Computed values

* an extra Rh atom in amorphous Y2Si2O7, charge +1, mean over cells: r2SCAN (remark: a learned potential made the glass) QTAIM charge of Rh at the transition state of migration 0.51 e, total spin moment at the transition state (TS) of the hop 0.0 Bohr magnetons, first-neighbor distance of Rh at the saddle point for migration 2.00 angstrom, network deformation energy of the glass in the activated state of the diffusion hop 2.31 eV